Calculated properties

compound & symmetry & case & method & remark & result \\
\hline
clean W(110) & - & C atom (bonded to 3 H and Si; one of 3 alike) of intact adsorbed SiMe3(OMe), areal coverage of 0.88 per square nanometer & RPBE ΔSCF on r2SCAN+rVV10 geometries & not checked against measurements; the hole is probably overscreened in this small cell; a charge-transfer final state, so the main line may lie higher & core-level C 1s binding-energy shift (relative to C bonded to 3 H and Si in gaseous SiMe3(OMe), after adding the adsorbate-free surface's work function) 0.16 eV \\
α-cristobalite SiO2(101) with 4.9 single silanols per nm² & - & band of the O-H stretch of hydrogen-bonded OH bonded to Hf and Si (one mode per cell) at the reacting site before the step O-HfCl3* + MeNH2 → O-HfCl2(NHMe)* + HCl (earlier: HfCl4 binds at O-H and loses Cl as HCl), 1.6 nm² cell & rev-vdW-DF2 & not checked against measurements & infrared intensity (per cell, field normal to the surface) 0.4 km/mol \\
Ge vacancy near the Al₂O₃/Ge(001) interface & - & 4.7 Å from interface 1 into the Ge, upper (001) Ge face in contact with Al₂O₃, 4×Ge bonds at the site, EF at Ge valence-band top, chemical potential from Ge & DFT (r2SCAN) & one site in one model; not converged with the cell's size; not checked against measurements & formation energy (charge 0) 2.58 eV; formation energy (charge -1) 2.48 eV; formation energy (charge -2) 2.22 eV; formation energy (charge -3) 2.63 eV \\
ordered inverse spinel zinc orthostannate & P4_122, #91 & K-on-Zn substitution, 4c Wyckoff site, 4 O neighbors, mean distance 1.99 Å & hybrid DFT (HSE06) & a lower state may be missing; a charge may not be stable; the host's gap may be too narrow; not checked against measurements & transition level above valence band (+1/0) 0.56 eV; transition level below conduction band (+1/0) 2.75 eV; transition level above valence band (0/-1) 0.67 eV; transition level below conduction band (0/-1) 2.64 eV \\
4H-SiC & - & complex of silicon-site vanadium and carbon-site chlorine, 4H polytype, charge +2, spin 1, on the quasi-cubic site of C and the quasi-cubic site of Si, about C3v symmetry, nucleus: V with 4 C at 1.98 to 2.41 Å and 1 Cl at 2.35 Å, part of the defect and with the most spin & hybrid DFT (HSE06) & transition-metal guests' couplings missed their lab check; the orbital term is left out, and may be large & principal ⁵¹V hyperfine value (smallest in size) -20.4 MHz; principal ⁵¹V hyperfine value (middle in size) -144 MHz; principal ⁵¹V hyperfine value (largest in size) -144 MHz; core-polarization part of the isotropic ⁵¹V hyperfine coupling -221 MHz \\
monoclinic HfO₂ & - & tungsten interstitial (Wᵢ), total magnetic moment 0 μB for q = +2 and 1 μB for q = +1 & hybrid DFT (HSE06) & such values missed their lab check & relaxation energy (charge +2, from the geometry of charge +1) 1.27 eV; Huang Rhys factor (charge +2, from the geometry of charge +1) 48; effective phonon energy (charge +2, along the +2/+1 configuration coordinate) 22 meV; relaxation energy (charge +1, from the geometry of charge +2) 1.41 eV; Huang Rhys factor (charge +1, from the geometry of charge +2) 66; effective phonon energy (charge +1, along the +2/+1 configuration coordinate) 18 meV \\
(111) facet of Y₂O₃ in the bixbyite structure, hydroxylated to 3.1 bridging OH per nm² & - & Si atom (in SiH3; bonded to 3 H, and to O of the surface) of the adsorbed product of the step O-H* + SiH3(NiPr2) → O-SiH3* + HNiPr2, areal coverage of 0.52 per square nanometer & r2SCAN+rVV10 & the product may have lower forms & shortest bond length Si-H 1.49 Å; longest bond length Si-H 1.52 Å; bond length Si-O (to the surface) 1.61 Å; height above the adsorbate-free surface's top heavy atom 1.4 Å \\
amorphous InGaZnO₄ slab bearing 6.9 OH per square nanometer of surface & - & band of the Si-O stretch of O bonded to Ga and Si (one mode per cell) at the reacting site before the step O-H* + O-SiH2(NEt2)* → (O)2SiH2* + HNEt2 (earlier: SiH2(NEt2)2 binds at O-H and loses NEt2 as HNEt2), cell area 1.2 nm² & rev-vdW-DF2 & one small patch, and a learned potential made the glass & mean length of the stretching bonds 1.639 Å \\
OSG network (SiCOH) of composition Si₃₂C₁₆O₄₈H₃₂ whose bridging units are 25% CH₂ & - & reaction Si-C + H2S → Si-SH + H-C of one molecule with one Si-C bond, product state for one representative 1.86 Å Si–C bond, attacked Si initially coordinated by 2 O and 2 C, leaving C by 2 H and 2 Si at 107°, 110° and 115° to that bond & r2SCAN+rVV10 & the glass is a bond-switching model & distance from the attacked Si to the leaving C 3.57 Å; distance from the attacked Si to the molecule's S 2.17 Å; distance from the molecule's S to the transferred H 3.11 Å; distance from the leaving C to the transferred H 1.09 Å \\
single C atom adsorbed on Au(111) & - & - & DFT-PBEsol & not checked against measurements & adsorption energy from the free atom (negative if bound) -5.103 eV \\
clean Cu(110) surface after addition of 1.4 H/nm² & - & recoil ejection of CuH from the surface, CuH kicked as a unit along the outward surface normal, shared ligands included, bound by 7 Cu-Cu and 2 H-Cu bonds, Cu 0.51 Å below the topmost atom, 0.72 nm² supercell, T = 0 K, one 4.787 eV recoil trajectory & r2SCAN molecular dynamics & - & force pulling the CuH back (at 13.99 fs) 1.47 eV/Å; force pulling the CuH back (at 29.39 fs) 1.65 eV/Å; force pulling the CuH back (at 44.79 fs) 1.71 eV/Å; force pulling the CuH back (at 64.16 fs) 1.47 eV/Å; force pulling the CuH back (at 88.36 fs) 1.01 eV/Å; force pulling the CuH back (at 115.86 fs) 0.73 eV/Å \\
gaseous SiH2(NEt2)2 & - & name: bis(diethylamino)silane (BDEAS) & G0W0@ωB97X-D3(BJ)//ωB97X-D3(BJ) & - & binding energy of occupied level 1 (counted from the highest, with levels of like energy grouped) 8.1 eV; binding energy of occupied level 2 (counted from the highest, with levels of like energy grouped) 8.6 eV; binding energy of occupied level 3 (counted from the highest, with levels of like energy grouped) 11.6 eV; binding energy of occupied level 4 (counted from the highest, with levels of like energy grouped) 11.7 eV; binding energy of occupied level 5 (counted from the highest, with levels of like energy grouped) 12.3 eV; binding energy of occupied level 6 (counted from the highest, with levels of like energy grouped) 12.8 eV \\
the reaction Cu(CH3CH(CH3)NC(CH2)NCH(CH3)CH3)* → Cu* + CH3CH(CH3)NC(CH2)NCH(CH3)CH3* on Al/Cu-terminated η2-CuAl(001) (axes b < c < a) & - & - & rev-vdW-DF2 & this method puts whole depositions too far uphill & reaction energy (each species adsorbed separately) 0.00 eV \\
decomposition of surface-bound SiH₂SiH₂ to 2 surface-bound SiH₂ fragments on cobalt/silicon-terminated CoSi₂(110) & - & - & rev-vdW-DF2 & not checked against measurements & reaction energy (each species adsorbed separately) 0.42 eV \\
amorphous InGaO_x (In/Ga = 3/1) & - & O atom (bonded to 3 In and 1 Ga; 2.43 Å from the defect) at an O vacancy (charge 0; the missing O was bonded to 2 In and 2 Ga; nearest metals Ga at 1.5 Å, Ga at 1.7 Å, In at 2.5 Å, In at 2.7 Å and In at 3.6 Å) & DFT (r2SCAN) & not checked against measurements; a learned potential made the glass; with the core hole its sign may differ & initial-state O 1s binding-energy shift (relative to its element's mean in the defect-free film) 0.20 eV; initial-state O 1s binding-energy shift (relative to the same atom without the defect) 0.20 eV \\
CH₃OH* → CH₃O* + H* step on the (0001) facet of Ru precovered with 1.3 DMBD per nm² & - & 1.59 nm² cell, dmbd: 2,3-dimethylbutadiene & harmonic transition-state theory on RPBE//rev-vdW-DF2 & any barrier to entering the layer is left out & log10 of the reaction probability per collision from the gas (300 °C, if the layer doesn't block it) -8.9 \\
the reaction cyclo[CH(SiI)CHCHCHCH]* → (Cp)* + SiI* on Si-terminated C49-TiSi2(021) (axes a < c < b) & - & - & harmonic transition-state theory on RPBE//rev-vdW-DF2 & - & log10 of the forward rate constant in s⁻¹ (200 °C) 7.5; log10 of the forward rate constant in s⁻¹ (300 °C) 8.6; log10 of the forward rate constant in s⁻¹ (400 °C) 9.5; log10 of the backward rate constant in s⁻¹ (300 °C, per site at unit coverages) 6.2 \\
thermal MoSi₂ ALD on Si-terminated hexagonal MoSi₂(101̄1) using a MoOCl₄/SiH₂I₂ pulse sequence & - & doses: 10 Pa for 2 s then 100 Pa for 10 s, with 5 s purges & a mean-field microkinetic model on optB88-vdW//rev-vdW-DF2 (worse than guessing on published processes) & this model missed its lab check; some by-products' volatility is assumed; saturation is unsure, as dense layers rebuild the surface; a dose's limit may be the assumed depth at some temperatures & lowest temperature of the ALD window (scanned from 50 to 400 °C) 375 °C; highest temperature of the ALD window (scanned from 50 to 400 °C) 400 °C \\
MeSH adsorbed on bare monoclinic ZrO2(-111) & - & coverage 0.75 per nm², reacted: split into CH3S (on Zr) and H (on O), 1 S-H bond opened & HSE06-D3//r2SCAN+rVV10 & not checked against measurements; other products may be lower & reactive adsorption energy from the gas (negative if exothermic) -1.73 eV \\
[Ir(C₃H₄N₂)(H₂O)₅]³⁺ in aqueous solution & - & octahedral, singlet, ligand bound by 1 ring N, protonated at ring N; ligand, in any protonation state: imidazole & ωB97M-V/SMD//B3LYP-D4 with no outer waters & - & HOMO energy -9.613 eV; LUMO energy (may be a diffuse state) 0.251 eV; continuum solvation energy -1821.4 kJ/mol; dipole moment (about the center of mass) 6.22 D \\
the aqueous cleavage of the Si-O bond of SiH2(GeH3)-OH (a cluster model of SiGe) by HF with H3O⁺ & - & 3 further explicit waters, etchant at 1 mol/L, its parts already together, associative path & ωB97M-V/C-PCM//B3LYP-D4 & this method missed its lab check & Gibbs energy of the reactant complex relative to the separated reactants (25 °C) 33.0 kJ/mol; Gibbs energy of the first transition state relative to the separated reactants (Si-F forms and 3 H transfers, 25 °C) 53.1 kJ/mol; Gibbs energy of the intermediate relative to the separated reactants (adduct, 25 °C) 10.0 kJ/mol; Gibbs energy of the product complex relative to the separated reactants (25 °C) -0.9 kJ/mol \\
Na-doped CdTe (F-43m, 4.5×10²⁰ cm⁻³, 3.12% of Cd sites substituted) & - & periodically repeated neutral impurity, at the pure host's r2SCAN+rVV10 lattice constants, SOC not included & LAK on r2SCAN geometries & not checked against measurements & shift of the valence band edge on doping (aligned at the host's cores) 0.044 eV; spectral weight kept by the valence band edge 98 %; share of the valence band edge on Na 0.1 %; shift of the conduction band edge on doping (aligned at the host's cores) 0.089 eV; spectral weight kept by the conduction band edge 96 %; share of the conduction band edge on Na 0.2 % \\
amorphous In-Ga-Zn oxide (In:Ga:Zn = 2:3:1) & - & O atom (bonded to 2 In and 2 Zn; 3.60 Å from the defect) at an O vacancy (charge 0; the missing O was bonded to 1 In, 1 Ga and 2 Zn; nearest metals Ga at 1.3 Å, Zn at 1.8 Å, Zn at 1.9 Å, In at 2.4 Å and In at 3.3 Å) & HSE06 on r2SCAN geometries & such values missed their lab check; a learned potential made the glass & quadrupole coupling C_Q of ¹⁷O -2.25 MHz \\
substoichiometric antipolar Pbca HfO₂ missing 3.12% of its oxygen atoms, with the vacancies uncompensated & - & sharing the in-plane lattice of the polar phase's (111) film at +2% biaxial strain, in the orientation where its own energy is lowest, Hf₃₂O₆₂ computational cell & r2SCAN+rVV10 & not checked against measurements & shortest edge of the pseudocubic cell 5.046 Å; middle edge of the pseudocubic cell 5.066 Å; longest edge of the pseudocubic cell 5.266 Å \\